DFT results

Calculations on V2AgO6 in P-1 with r²SCAN yield a largest single-site spin moment (m_max) of 0.471 μ_B.

With LDA, we obtain for CO2 (carbon dioxide) in P42/mnm (at 1 GPa) a calculated Eg (direct) of 7.141 eV.

Calculations on CdGePSb in C2 with r²SCAN yield a volume of 26.7 Å³ per atom.

Calculations on B20 cobalt monosilicide in P213 with N12 yield a formation enthalpy of -0.87 eV/atom. Measurements on CoSi (P213) find a formation enthalpy of -95.9 kJ/mol (298 K).

Calculations on Sc2TeSe in P4/mmm with PBEsol yield a formation enthalpy of -1.35 eV/atom.

Calculations on Hg3GeO4 in P1 (+1.5% biaxial strain in the (100) plane) with HSE06+D3(BJ) yield a calculated electronic band gap of 2.78 eV.

Calculations on In2AlSbAs2 in P-3m1 with r²SCAN yield a formation enthalpy of -0.13 eV/atom.

With r²SCAN, we obtain for RbPrSe2 in R-3m a calculated electronic band gap of 0.00 eV.

With HSE06, we obtain for chalcopyrite cadmium silicon arsenide in I-42d a calculated Eg (direct) of 1.478 eV. In the lab, CdSiAs2 (I-42d) shows a band gap of 1.51 eV (chalcopyrite).

With HSE06, we obtain for NaLu2NbO6 in R3 (R3 order with 25% unlike pairs) a lattice parameter a of 5.627 angstrom, a unit cell dimension c of 14.20 angstrom, a ρ_calc of 7.187 g/cm3 and an average distance from each atom to its closest neighbor of 2.063 angstrom.

Calculations on FeB-type titanium monosilicide in Pnma (+1.2% shear strain between [001] and [100]) with r²SCAN yield an average distance from each atom to its closest neighbor of 2.476 angstrom, a minimum distance from Ti to its nearest neighbors of 2.556 angstrom and a maximum distance from Ti to its first-shell neighbors of 2.768 angstrom.

With PBEsol, we obtain for rhombohedral UCdO4 an ε(0) of 24.1.